DFT results

Crystal & Symmetry & System & Theory & Result \\
\hline
Pt5Cu7 & Cm & - & PBEsol & ρ 15.12 g/cc; nearest-neighbor distance averaged over all atoms 2.557 Å; cell parameter a 11.22 Å; lattice constant b 3.742 Å; c-axis lattice parameter 8.330 Å; β angle of the conventional unit cell 116.8 degrees \\
BaZnGa2In & I-4m2 & - & r²SCAN & ρ 6.387 g/cc; nearest-neighbor distance averaged over all atoms 2.839 Å; cell parameter a 4.579 Å; c-axis lattice parameter 11.33 Å; average distance from the In site to its 4 nearest neighbors 2.756 Å \\
ZrTaSn2Te8 & P2/m, No. 10 & - & r2SCAN+D3(BJ) & ρ 6.697 g/cc; nearest-neighbor distance averaged over all atoms 2.862 Å; cell parameter a 9.804 Å; lattice constant b 3.882 Å; c-axis lattice parameter 10.02 Å; β angle of the conventional unit cell 95.71 degrees \\
Ni3PdAu4Bi8 & P-3m1, No. 164 & - & r²SCAN & ρ 12.39 g/cc; nearest-neighbor distance averaged over all atoms 2.763 Å; cell parameter a 8.774 Å; c-axis lattice parameter 5.511 Å; average distance from the Au site to its 8 nearest neighbors 2.928 Å \\
Ca2ZnO3 & P-3m1, No. 164 & - & PBEsol & ρ 4.405 g/cc; nearest-neighbor distance averaged over all atoms 2.278 Å; cell parameter a 3.282 Å; c-axis lattice parameter 7.824 Å; average distance from the Zn site to its 6 nearest neighbors 2.216 Å \\
Au2CdSnS4 & I-42m, No. 121 & - & r²SCAN & ρ 6.476 g/cc; nearest-neighbor distance averaged over all atoms 2.474 Å; cell parameter a 5.792 Å; average distance from the Au site to its 4 nearest neighbors 2.500 Å \\
Tl2PuCl6 & P-3m1 & - & PBEsol & ρ 5.602 g/cc; nearest-neighbor distance averaged over all atoms 2.717 Å; cell parameter a 7.163 Å; c-axis lattice parameter 5.773 Å; average distance from the Tl site to its 12 nearest neighbors 3.551 Å \\
CrOs3Al2 & Cmmm, No. 65 & - & PBEsol & ρ 14.19 g/cc; nearest-neighbor distance averaged over all atoms 2.559 Å; cell parameter a 4.230 Å; lattice constant b 12.66 Å; c-axis lattice parameter 2.957 Å; average distance from the Os site to the atoms in its nearest-neighbour shell 2.715 Å \\
C4H5N3Se5 & P-1, No. 2 & - & rVV10 & ρ 3.056 g/cc; nearest-neighbor distance averaged over all atoms 1.433 Å; cell parameter a 7.428 Å; lattice constant b 8.008 Å; c-axis lattice parameter 10.06 Å; average distance from the Se site to the atoms in its nearest-neighbour shell 1.711 Å \\
SrPb2Sb2 & R-3m, No. 166 & - & r²SCAN & ρ 6.976 g/cc; nearest-neighbor distance averaged over all atoms 3.111 Å; cell parameter a 4.595 Å; c-axis lattice parameter 29.12 Å; average distance from the Pb site to its 6 nearest neighbors 3.370 Å \\
Hg4MgSe2Te3 & R3m & - & r²SCAN & ρ 6.982 g/cc; nearest-neighbor distance averaged over all atoms 2.749 Å; cell parameter a 4.518 Å; c-axis lattice parameter 55.18 Å; average distance from the Mg site to its 4 nearest neighbors 2.709 Å \\
ordered ZnTe0.4S0.2Se0.4 & P1, No. 1 & P1 order with 50% unlike pairs & r²SCAN & ρ 5.293 g/cc; nearest-neighbor distance averaged over all atoms 2.438 Å; cell parameter a 7.086 Å; lattice constant b 7.087 Å; c-axis lattice parameter 10.82 Å \\